With PBE, we obtain for a neutral missing silicon atom ($\mathrm{v_{Si}}$) in α-quartz SiO$_2$ (Si-rich case, periodic cell with 27 atoms) a defect formation enthalpy ΔH$_f$ of 15.81 eV.

With PBEsol, we obtain for a neutral missing hafnium atom ($\mathrm{v_{Hf}}$) in trigonal HfZrCN (space group P3m1) (36-atom supercell, elemental reference states) a defect formation enthalpy ΔH$_f$ of 6.77 eV.

Calculations on a neutral missing sulfur atom ($\mathrm{v_{S}}$) (next to 2 Hf and 1 Ti) in monoclinic HfTi$_2$ZrS$_8$ (space group P2/m) (24-atom supercell, elemental reference states) with MACE-MPA-0+D3(BJ) (machine-learned potential) yield a defect formation enthalpy ΔH$_f$ of 3.32 eV.

With PET-MAD-S 1.6 (machine-learned potential), we obtain for a neutral Pt vacancy in ZrPtSi2 (space group Pmc21) (32-atom cell, from the pure elements) a defect formation enthalpy ΔH$_f$ of 2.60 eV.

With MACE-MPA-0 (machine-learned potential), we obtain for neutral antisite iron on the antimony sublattice ($\mathrm{Fe_{Sb}}$) in tetragonal FeSb$_2$ (space group I4/mcm) (Fe-rich case, periodic cell with 24 atoms) a defect formation enthalpy ΔH$_f$ of 0.62 eV.

Calculations on neutral antisite hafnium on the zirconium sublattice ($\mathrm{Hf_{Zr}}$) (4-fold site) in tetragonal HfZr$_2$TiO$_8$ (space group I$\bar{4}$) (24-atom supercell, elemental reference states) with SevenNet-l3i5 (machine-learned potential) yield a defect formation enthalpy ΔH$_f$ of -0.58 eV.

With PW91, we obtain for neutral antisite gold on the copper sublattice ($\mathrm{Au_{Cu}}$) (next to 8 Au and 4 Cu) in tetragonal Cu$_3$Au$_5$ (space group I4/mmm) (Au-rich case, periodic cell with 32 atoms) (remark: doubtful: it includes the strain energy of another functional's geometry) a defect formation enthalpy ΔH$_f$ of 0.36 eV.

With revPBE, we obtain for a neutral missing aluminum atom ($\mathrm{v_{Al}}$) (site 1 of 2) in trigonal Al$_2$BAs$_3$ (space group P3m1) (24-atom supercell, elemental reference states) (remark: doubtful: it includes the strain energy of another functional's geometry) a defect formation enthalpy ΔH$_f$ of 2.15 eV.

Calculations on a neutral missing lead atom ($\mathrm{v_{Pb}}$) (site 2 of 2) in monoclinic Pb$_4$SnTe$_5$ (space group C2/m) (30-atom supercell, elemental reference states) with LDA (remark: doubtful: it includes the strain energy of another functional's geometry) yield a defect formation enthalpy ΔH$_f$ of 1.59 eV.

With SevenNet-l3i5 (machine-learned potential), we obtain for neutral antisite aluminum on the phosphorus sublattice ($\mathrm{Al_{P}}$) (site 2 of 3) in rhombohedral Al$_4$P$_3$As (space group R3m) (32-atom supercell, elemental reference states) a defect formation enthalpy ΔH$_f$ of 3.31 eV.

Calculations on a neutral missing hydrogen atom ($\mathrm{v_{H}}$) in trigonal Sr$_2$MgH$_6$ (space group P$\bar{3}$m1) (27-atom supercell, elemental reference states) with PBE+D3(BJ) (remark: doubtful: it includes the strain energy of another functional's geometry) yield a defect formation enthalpy ΔH$_f$ of 1.28 eV.

With PET-OMat-S+D3(BJ) (machine-learned potential), we obtain for a neutral S vacancy (site 2 of 2) in WMoS2Te2 (space group Pmn21) (24-atom cell, from the pure elements) a defect formation enthalpy ΔH$_f$ of 2.97 eV.

With PBEsol, we obtain for neutral antisite selenium on the mercury sublattice ($\mathrm{Se_{Hg}}$) in rhombohedral Cd$_3$HgSe$_4$ (space group R3m) (32-atom supercell, elemental reference states) a defect formation enthalpy ΔH$_f$ of 1.68 eV.

Calculations on a neutral Pt-on-Fe antisite (next to 3 Fe, 6 Ni and 3 Pt) in FePtNi (space group Cm) (36-atom cell, from the pure elements) with r²SCAN (remark: doubtful: it includes the strain energy of another functional's geometry) yield a defect formation enthalpy ΔH$_f$ of -0.14 eV.

With PBE, we obtain for a neutral Ge vacancy in MgGeCS (space group Pmm2) (32-atom cell, from the pure elements) (remark: doubtful: it includes the strain energy of another functional's geometry) a defect formation enthalpy ΔH$_f$ of 4.80 eV.

With r²SCAN, we obtain for a neutral missing hafnium atom ($\mathrm{v_{Hf}}$) in rock-salt HfN (Hf-rich case, periodic cell with 54 atoms) (remark: doubtful) a defect formation enthalpy ΔH$_f$ of 1.43 eV.